First-principles data

* Y$_2$Zn$_2$Cd (#127), on the lattice of Y2Zn2In: DFT (PBEsol) modulus of rigidity (Hill average) 34.27 GPa, E$_{Hill}$ 87.81 GPa, elastic tensor component C$_{11}$ 111.4 GPa, elastic tensor component C$_{12}$ 36.05 GPa, elastic tensor component C$_{13}$ 53.91 GPa, elastic tensor component C$_{33}$ 91.75 GPa
* BeMnO$_2$ (#122): DFT (r2SCAN) (remark: not the ground state) modulus of rigidity (Hill average) 64.16 GPa, E$_{Hill}$ 170.3 GPa, elastic tensor component C$_{11}$ 260.7 GPa, elastic tensor component C$_{12}$ 133.0 GPa, elastic tensor component C$_{13}$ 142.3 GPa, elastic tensor component C$_{33}$ 168.3 GPa